HSE06+D3 predicts that P (No. 166) (at 2 GPa) has a theoretical lowest direct band-gap energy E_dir of 3.027 eV. In the lab, P (black phosphorus, Cmce) at ambient pressure shows a band gap of 0.3 eV (bulk).